DFT results

clean β-Ga2O3(010), top Ga atom (originally bonded to 3 O) carrying 1 acac (the surface has 1 H on its O atoms), 1.37 nm^2 surface supercell / r2SCAN+rVV10 (remark: the surface is metastable, as it has a lower form) / outward relaxation of the Ga atom: 0.27 Å / number of bonds still linking the Ga atom to the surface: 2